1. amorphous SiO2 with 4.1 × 10¹⁴ OH groups/cm², reaction O-H* + O-B(NMe2)2* → (O)2B(NMe2)* + HNMe2 (later ligand exchange; following O-H* + B(NMe2)3 → O-B(NMe2)2* + HNMe2; the grafted B is bonded to one O of the surface), slab area 1.45 nm² per cell: r2SCAN+rVV10 (remark: one patch of a glass that a learned potential made; so low a frequency is only rough) lower bound on the transition state's imaginary frequency 112 cm-1